crystal & symmetry & theory & result \\
\hline
BaMg2N2 & P-3m1 & the study of doping limits (r2SCAN, against HSE06's band edges) & n-type doping limit below the CBM -0.10 eV \\
TlAg2GaTe4 & I-4 & the study of doping limits (r2SCAN, against HSE06's band edges) & n-type doping limit below the CBM -0.13 eV; VBM-referenced Fermi energy at the hole-doping limit -0.09 eV \\
La2Zn2O5 & Pnma & the study of doping limits (r2SCAN, against HSE06's band edges) & n-type doping limit below the CBM 1.06 eV; VBM-referenced Fermi energy at the hole-doping limit 0.06 eV \\
ordered Ge0.75Si0.25Te & Pmn21 & the study of doping limits (r2SCAN+rVV10, against HSE06's band edges) & n-type doping limit below the CBM 0.84 eV; VBM-referenced Fermi energy at the hole-doping limit -0.19 eV \\
Pm2Se3 & Pnma & the study of doping limits (r2SCAN, against HSE06's band edges) & n-type doping limit below the CBM -1.51 eV; VBM-referenced Fermi energy at the hole-doping limit -0.17 eV \\
CuZn2GaS4 & I-42m & the study of doping limits (r2SCAN, against HSE06's band edges) & n-type doping limit below the CBM 0.84 eV; VBM-referenced Fermi energy at the hole-doping limit 0.37 eV; lower of the n-type and p-type doping limits 0.37 eV \\
wurtzite-derived Mg2SbN3 & - & the study of doping limits (r2SCAN, against HSE06's band edges) & n-type doping limit below the CBM -0.63 eV; VBM-referenced Fermi energy at the hole-doping limit 0.89 eV \\
In6TeO12 & R-3 & the study of doping limits (r2SCAN, against HSE06's band edges) & n-type doping limit below the CBM -0.90 eV; VBM-referenced Fermi energy at the hole-doping limit 1.62 eV; lower of the n-type and p-type doping limits -0.90 eV \\
pre-perovskite PbTiO3 & I4/m & the study of doping limits (r2SCAN, against HSE06's band edges) & n-type doping limit below the CBM 0.34 eV; VBM-referenced Fermi energy at the hole-doping limit 0.84 eV \\
Cu2CdSiSe3S & Cm & the study of doping limits (r2SCAN, against HSE06's band edges) & n-type doping limit below the CBM 0.77 eV; VBM-referenced Fermi energy at the hole-doping limit 0.13 eV; larger of the n-type and p-type doping limits 0.77 eV \\
SrNb2O4 & Pbcm & the study of doping limits (r2SCAN, against HSE06's band edges) & n-type doping limit below the CBM 0.36 eV; VBM-referenced Fermi energy at the hole-doping limit -1.84 eV \\
BaCaSi & Pnma & the study of doping limits (r2SCAN, against HSE06's band edges) & n-type doping limit below the CBM -0.811 eV \\
SrSe3 & P-421m & the study of doping limits (r2SCAN, against HSE06's band edges) & n-type doping limit below the CBM 0.694 eV; VBM-referenced Fermi energy at the hole-doping limit 0.00 eV \\
ordered AgIn0.5Ga0.5Te2 & I-4 & the study of doping limits (r2SCAN+rVV10, against HSE06's band edges) & n-type doping limit below the CBM 0.40 eV; VBM-referenced Fermi energy at the hole-doping limit -0.14 eV; lower of the n-type and p-type doping limits -0.14 eV \\
Cu2SnSeS2 & Cmc21 & the study of doping limits (r2SCAN, against HSE06's band edges) & n-type doping limit below the CBM -0.21 eV; VBM-referenced Fermi energy at the hole-doping limit -0.45 eV; lower of the n-type and p-type doping limits -0.45 eV \\
BaLaCuS3 & Pnma & the study of doping limits (r2SCAN, against HSE06's band edges) & n-type doping limit below the CBM 0.47 eV; VBM-referenced Fermi energy at the hole-doping limit 0.05 eV \\
Cs2Zn3S4 & Ibam & the study of doping limits (r2SCAN+rVV10, against HSE06's band edges) & n-type doping limit below the CBM 0.97 eV; VBM-referenced Fermi energy at the hole-doping limit 0.57 eV; larger of the n-type and p-type doping limits 0.97 eV \\
RuGa2 & Fddd & the study of doping limits (r2SCAN, against HSE06's band edges) & n-type doping limit below the CBM 0.12 eV; VBM-referenced Fermi energy at the hole-doping limit -1.07 eV; lower of the n-type and p-type doping limits -1.07 eV \\
orthorhombic Ca2Si & Pnma & the study of doping limits (r2SCAN+rVV10, against HSE06's band edges) & n-type doping limit below the CBM -0.73 eV; VBM-referenced Fermi energy at the hole-doping limit -0.39 eV \\
In2AlN3 & Cmc21 & the study of doping limits (r2SCAN, against HSE06's band edges) & n-type doping limit below the CBM -1.79 eV; VBM-referenced Fermi energy at the hole-doping limit 0.31 eV \\
BeHgSi2P4 & I-4 & the study of doping limits (r2SCAN, against HSE06's band edges) & n-type doping limit below the CBM 0.36 eV; VBM-referenced Fermi energy at the hole-doping limit 0.50 eV \\
K2Sn3O7 & Pnma & the study of doping limits (r2SCAN, against HSE06's band edges) & n-type doping limit below the CBM -0.74 eV; VBM-referenced Fermi energy at the hole-doping limit 0.49 eV \\
CaB2C2 & I4/mcm & the study of doping limits (r2SCAN, against HSE06's band edges) & n-type doping limit below the CBM -1.89 eV; VBM-referenced Fermi energy at the hole-doping limit -0.24 eV; larger of the n-type and p-type doping limits -0.24 eV \\
CaSc2Te4 & P2/m & the study of doping limits (r2SCAN+rVV10, against HSE06's band edges) & n-type doping limit below the CBM -0.13 eV; VBM-referenced Fermi energy at the hole-doping limit -0.06 eV \\